DFT results

Ag₅GeO₄ (space group P2₁/c) / r2SCAN with spin–orbit coupling / hole-band spin splitting 0.00 meV / k-linear spin-splitting coefficient of the valence band 0.00 eV Å / conduction band spin-splitting energy 0.00 meV / conduction band spin splitting parameter αc 0.00 eV Å
Ba2Pt4AgSb3 (space group P-4m2) / r²SCAN / real permittivity ε′ at 633 nm 2.3 / absorptive part ε2 of the complex permittivity for 633 nm light 15
HfZr₂ (space group P6̄2m) / r²SCAN / average Bader volume per Hf atom 25.7 Å3 / average Bader volume per Zr atom 21.7 Å3
C₁₃H₁₁NSSe (space group P1̄) / r2SCAN+rVV10 / band gap pressure coefficient -95.7 meV/GPa / calculated volume deformation potential of the band gap aV 1.10 eV / calculated direct-gap volume deformation potential aV 1.15 eV / bulk modulus under hydrostatic loading 11.5 GPa
HfIrIn (space group P6̄2m) / r²SCAN / net magnetic moment μ 0.0 μ_B/atom
Y₅Ga₂Bi₂ (space group Cmce) / r2SCAN+rVV10 / ΔEf -0.9 eV atom⁻¹
Rh₇Ge (space group Fm3̄m) / r²SCAN / average Bader volume per Rh atom 14.0 Å3 / average Bader volume per Ge atom 12.1 Å3
Zr₂Ru₅InB₂ (space group P4/mbm) / r²SCAN / bulk modulus B 232 GPa